With r2SCAN meta-GGA, we obtain for a nearest-neighbor Si_C–Si_C pair in 4H-SiC (4H polytype, charge +1, Cs symmetry, local vibrational mode: the 3rd highest of 3, in a phonon gap) a mode kinetic energy fraction on the top contributor of 3 nearby Si atoms of 0.24, a proportion of the vibrational mode's kinetic energy localised on the silicon of the defect of 0.18, a squared amplitude of the normalised mass-weighted eigenvector on a nearby Si atom (2nd largest value among 3 such atoms) of 0.10, a fractional contribution of a nearby silicon atom to the kinetic energy of the mode (3rd highest of 3 such contributions) of 0.07, a proportion of the vibrational mode's kinetic energy localised on one silicon atom 2.17 Å from the defect's silicon of 0.07 and a mode KE fraction on Si at 2.16 Å from the defect Si (maximum over 2 such atoms) of 0.06.